DFT results

## dissociative (e,2e) ionization of gas-phase Ru(CO)(PH₃) to PH₃⁺ and neutral Ru(CO)
r²SCAN-D4//ωB97X-D3(BJ) results
remark: not checked against measurements; a ground state's spin is unsure
0 K thermochemical threshold energy: 11.04 eV

## gas-phase dissociative electron attachment e⁻ + BEtCl2 → BEtCl⁻ + Cl
PBE0-D3(BJ)//ωB97X-D3(BJ) results
remark: not checked against measurements
0 K thermochemical threshold energy: 4.64 eV

## gas-phase EI fragmentation pathway NHBr₂ + e⁻ → NHBr + Br⁺ + 2e⁻
B2GP-PLYP-D3(BJ)//ωB97X-D3(BJ) results
remark: not checked against measurements
0 K thermochemical threshold energy: 13.27 eV

## gas-phase ion-pair formation e⁻ + SiMe(OH)2 → Si(OH)2⁺ + CH3⁻ + e⁻
ωB97M-V//ωB97X-D3(BJ) results
remark: not checked against measurements
0 K thermochemical threshold energy: 10.65 eV

## the gas-phase dissociative electron attachment e⁻ + SbCl3(NH3) → SbCl2(NH3) + Cl⁻
ωB97M-V//ωB97X-D3(BJ) results
remark: not checked against measurements
0 K thermochemical threshold energy: -0.15 eV

## gas-phase DEA reaction CoOBr + e⁻ → CoBr + O⁻
r²SCAN-D4//ωB97X-D3(BJ) results
remark: not checked against measurements
0 K thermochemical threshold energy: 3.24 eV

## gas-phase EI fragmentation pathway RuClBr₂ + e⁻ → RuClBr + Br⁺ + 2e⁻
B2GP-PLYP-D3(BJ)//ωB97X-D3(BJ) results
remark: not checked against measurements
0 K thermochemical threshold energy: 13.72 eV

## gas-phase dissociative electron attachment e⁻ + SiH2(NMe2) → SiH2⁻ + NMe2
CCSD(T)//ωB97X-D3(BJ) results
remark: not checked against measurements
0 K thermochemical threshold energy: 1.91 eV

## gas-phase dissociative electron attachment e⁻ + SiH2(NMe2)2 → SiH(NMe2)2 + H⁻
B2GP-PLYP-D3(BJ)//ωB97X-D3(BJ) results
remark: not checked against measurements
0 K thermochemical threshold energy: 3.33 eV

## the gas-phase dissociative ionization e⁻ + InH(OH2) → In(OH2) + H⁺ + 2 e⁻
ωB97M-V//ωB97X-D3(BJ) results
remark: not checked against measurements
0 K thermochemical threshold energy: 16.08 eV

## the gas-phase dissociative ionization e⁻ + BClI2 → BI2 + Cl⁺ + 2 e⁻
CCSD(T)//ωB97X-D3(BJ) results
remark: not checked against measurements
0 K thermochemical threshold energy: 17.77 eV

## the gas-phase dissociative electron attachment e⁻ + CH3CF=CH2 → CH2CFCH2⁻ + H, parent molecule: 2-fluoropropene
B2GP-PLYP-D3(BJ)//ωB97X-D3(BJ) results
remark: not checked against measurements
0 K thermochemical threshold energy: 2.87 eV